Calculated properties

| Compound | Case | Method | Mean bond length ⟨d(Ga–O)⟩ [Å] | Mean bond length ⟨d(Ga–C)⟩ [Å] | Mean bond length ⟨d(Ga–N)⟩ [Å] | Intermolecular d$_{min}$(C···H) [Å] | Closest intermolecular H···H contact [Å] | Intermolecular d$_{min}$(N···C) [Å] |
|---|---|---|---|---|---|---|---|---|
| solid Ga2(C2H6NO)2(Et)4 (C2H6NO has SMILES NCC[O-]) | molecular crystal, space group P21/c, 2 formula units per primitive cell, hypothetical packing copied from the Al analogue | rev-vdW-DF2 | 2.038 | 2.001 | 2.313 | 2.51 | 2.14 | 3.46 |